First-principles data

PbSe6Sn4Zn (C2/m) was studied in r2SCAN, where its cell volume per atom equals 26.7 Å³ per atom.
β-OPb (Pbcm) (+1.2% equibiaxial strain in (100)) was studied in rev-vdW-DF2, where its strain-induced change in total energy equals 1.274 meV per atom and its mean in-plane stress σ_∥ (positive = tensile) equals 1.049 GPa.
SbSe3Sm4 (I4/mmm) (-1% equibiaxial strain in (001)) was studied in PET-OMat-S (machine-learned potential), where its cell volume per atom equals 26.8 Å³ per atom.
Within GFN1-xTB (tight binding), Ga7N2P5 (I-4m2) is found to have a cell volume per atom of 19.6 Å³ per atom.
Within PBEsol, FeNi5Pd (Imm2) is found to have a net magnetization of 0.88 μB/atom.
Au6CdHf4Mg3 (Pm) was studied in PET-OMat-S (machine-learned potential), where its incompressibility equals 100 GPa.
Within r2SCAN, CoGa4PtSc2 (Amm2) is found to have a cell volume per atom of 16.2 Å³ per atom.
Within r2SCAN, Hg3SSe2 (P3m1) is found to have a ΔH_f of -0.22 eV per atom.
F6NiSb (R-3) was studied in BLYP+SOC, where its electronic DOS in a window of about ±0.2 eV centered on the Fermi energy equals 0.250 states/eV per atom, its maximum site-projected spin moment equals 1.453 Bohr magnetons and its maximum absolute site-resolved orbital moment m_orb equals 0.130 Bohr magnetons.
Br6In2Zr (R-3) was studied in LAK, where its electron band mass equals 1.85 m₀.
Within PBEsol+SOC, A15 Ta is found to have an electronic DOS in a window of about ±0.2 eV centered on the Fermi energy of 1.089 states/eV per atom.
Within PBEsol, Al2Te3 (I4_1md) (uniaxial [110] strain of +3.6%) is found to have a cell volume per atom of 34.6 Å³ per atom.